Computed values

Calculations on amorphous As56Te44 with r2SCAN+D3 (remark: a learned potential made the glass) yield a calculated energy gap excluding band tails of 1.057 eV.
With HSE, we obtain for amorphous As25Se65.2Te9.8 (remark: a learned potential made the glass) a calculated energy gap excluding band tails of 1.951 eV.
Calculations on amorphous Si18Ge9S73 with HSE (remark: a learned potential made the glass) yield a calculated energy gap excluding band tails of 3.583 eV.
With HSE, we obtain for amorphous As38Si14Se37Te11 (remark: a learned potential made the glass) a calculated energy gap excluding band tails of 2.138 eV.
With HSE, we obtain for amorphous Sb25Ge17Si10S48 (remark: a learned potential made the glass) a calculated energy gap excluding band tails of 2.036 eV.
With HSE, we obtain for amorphous As54Te46 (remark: a learned potential made the glass) a calculated energy gap excluding band tails of 1.340 eV.
Calculations on amorphous Ge12Ga8Te80 with HSE (remark: a learned potential made the glass) yield a calculated energy gap excluding band tails of 1.226 eV.
Calculations on amorphous As35Ge10Se35.8Te19.2 with HSE (remark: a learned potential made the glass) yield a calculated energy gap excluding band tails of 1.835 eV.